First-principles data

formula; system; theory; remark; areal density of O(film)–Pt(electrode) contacts [per nm²]; shortest contact distance between film O and electrode Pt atoms [angstrom]; ⟨d⟩ of O(film)–Pt(electrode) contacts [angstrom]; areal density of Hf(film)–Pt(electrode) contacts [per nm²]; shortest contact distance between film Hf and electrode Pt atoms [angstrom]; ⟨d⟩ of Hf(film)–Pt(electrode) contacts [angstrom]
a shorted capacitor of polar (Pca21) Hf0.5Zr0.5O2 (111) between Pt(111) electrodes; 6 cation planes thick, ordered alloy, fcc Pt strained to fit the film, abrupt single-domain model, polarization counted from cubic fluorite, with 1/2 O added for each outermost cation at its top interface, polarized away from the top interface, at the interface that the polarization points away from; r²SCAN+rVV10; "not checked against measurements; an electrode reconstructed"; 15.5; 2.01; 2.05; 8.8; 3.36; 3.47